low-density amorphous structure of InGaZnO₄ at 4.75 grams per cubic centimetre, H atom (of a hydroxyl; nearest O at 0.968 and 2.42 Å; its O has Zn at 2.07 Å (which has 5 O), In at 2.09 Å (4 O)) at an O vacancy holding two H (charge +2; as one H on metal and a hydroxyl; the missing O was bonded to 2 In, 1 Ga and 1 Zn; nearest metals Zn at 2.0 Å, Ga at 2.1 Å, In at 2.6 Å, In at 2.7 Å and Ga at 3.3 Å); r2SCAN (remark: such values missed their lab check, which had only other elements; a learned potential made the glass); ²H quadrupole coupling constant C_Q 0.299 MHz; asymmetry parameter η of the electric field gradient tensor 0.09